When a Si dangling bond (backed by two Si and one O) near the interface of HfO2 on Si(001) (0.4 Å into the Si from interface 1, the upper (001) face of Si against HfO2, total charge 0, reaction: Si-H + H′2 → Si-H′ + HH′) is calculated with HISS (remark: one path at one site in one model; the same calculation in HSE06 missed its lab check), the forward energy barrier is 2.24 eV. When V_O near the SiO2/4H-SiC interface, polar (0001) and (000-1) faces (3.1 Å into the amorphous SiO2 from interface 1, the Si face, (0001), of 4H-SiC against SiO2, total charge 0, reaction: Si-Si + NH3 → Si-NH2 + H-Si) is calculated with RPBE (remark: one path at one site in one model; the bonds that change differ from those named; an end point may not be fully relaxed; the reactants have a lower arrangement; not checked against measurements), the forward energy barrier is 1.16 eV. We ran RPBE on a regular Ga-O bond near the interface of HfO2 on GaN(0001) (0.0 Å into the GaN from interface 1, the Ga face, (0001), of GaN against HfO2, total charge 0, reaction: among the atoms of Ga-O + H2, a step that breaks O-Hf, O-Hf, Hf-O, Hf-O, Hf-H, Hf-O, O-Hf and H-H and forms O-H, O-Hf, Hf-O, O-Hf, Hf-O, Hf-O, Hf-H and Hf-O) (remark: one path at one site in one model; a more direct path may be much lower; may include a change elsewhere in the stack; the top is that of the reactants' approach, before the bond breaks; not checked against measurements) and found that its forward energy barrier is 0.07 eV and its barrier height for the reverse reaction is 0.09 eV. We ran r²SCAN on an ordinary Al–O bond near the interface between the Al2O3 film and the As-terminated In0.5Ga0.5As(001) surface (1.7 Å into the amorphous Al2O3 from interface 1, the upper As-terminated (001) face of In0.5Ga0.5As against Al2O3, total charge 0, reaction: Al-O + H2 → Al-H + H-O) (remark: one path at one site in one model; may include a change elsewhere in the stack; not checked against measurements) and found that its forward energy barrier is 0.97 eV, its barrier height for the reverse reaction is 1.55 eV and its reaction energy (negative = exothermic) is -0.58 eV. When a near-interface Ge dangling bond with two Si and one Ge back-bonds at SiO2 on strain-relaxed Si0.75Ge0.25(001) (0.9 Å into the Si0.75Ge0.25 from interface 1, total charge 0, reaction: Ge-H → bare Ge + H in a nearby bond) is calculated with r²SCAN (remark: one path at one site in one model; the same calculation in HSE06 missed its lab check), the forward energy barrier is 2.12 eV. When OSi2≡Si• centre near the SiO2 interface on Si(001) (model 3) (0.7 Å into the Si from interface 2, total charge 0, reaction: Si-H + HF → Si-F + H2) is calculated with HISS (remark: one path at one site in one model; an end point may not be fully relaxed; not checked against measurements), the forward energy barrier is 1.44 eV. We ran HSE06+D3(BJ) on an O dangling bond (backed by two Al) near the interface of amorphous Al2O3 on monolayer MoS2 (2.1 Å into the amorphous Al2O3 from interface 2, total charge 0, reaction: O-H → bare O + H on a nearby anion) (remark: one path at one site in one model; not checked against measurements) and found that its forward energy barrier is 1.44 eV, its barrier height for the reverse reaction is 0.43 eV and its reaction energy (negative = exothermic) is 1.01 eV. When a threefold-coordinated Ga atom with one dangling bond and three N neighbours, near the interface between SiO2 and GaN(1-100) (0.7 Å into the GaN from interface 2, total charge +1, reaction: Ga-H + H on an anion → bare Ga + H2) is calculated with r²SCAN (remark: one path at one site in one model; the reactants have a lower arrangement; not checked against measurements), the forward energy barrier is 0.03 eV and the reaction energy (negative = exothermic) is -0.26 eV. When a Si dangling bond back-bonded to three Si atoms near the HfSiO4/Si(001) interface (0.6 Å into the Si from interface 1, the upper (001) face of Si against HfSiO4, total charge 0, reaction: Si• + H2S → Si-SH + H) is calculated with r²SCAN (remark: one path at one site in one model; a route with other bond changes is lower; the released atom ends up bonded, not free; an end point may not be fully relaxed; more than one step, with one saddle converged; the path dips below its start; not checked against measurements), the forward energy barrier is 0.57 eV. When an As dangling bond (back-bonded to two Ga and one Al) near the Al2O3/As-terminated GaAs(001) interface (1.0 Å into the GaAs from interface 2, the lower As-terminated (001) face of GaAs against Al2O3, total charge 0, reaction: As• + NH3 → As-NH2 + H) is calculated with r²SCAN (remark: one path at one site in one model; the released atom ends up bonded, not free; not checked against measurements), the forward energy barrier is 1.35 eV, the barrier height for the reverse reaction is 1.46 eV and the reaction energy (negative = exothermic) is -0.11 eV. When a Ge dangling bond back-bonded to three Ge atoms near the SiO2/Ge(001) interface (1.1 Å into the Ge from interface 2, total charge 0, reaction: Ge-H → bare Ge + H in a nearby bond) is calculated with HISS (remark: one path at one site in one model; not checked against measurements), the forward energy barrier is 2.29 eV. We ran HSE06 on a Si dangling bond (backed by two Si and one O) near the interface of Al2O3 on Si(001) (0.6 Å into the Si from interface 1, the upper (001) face of Si against Al2O3, total charge -1, reaction: Si-H → H in one of that atom's back bonds) (remark: one path at one site in one model; a carrier stays in the bands, so the reacting atoms have another charge; this method missed its lab check) and found that its forward energy barrier is 2.06 eV, its barrier height for the reverse reaction is 0.10 eV and its reaction energy (negative = exothermic) is 1.96 eV.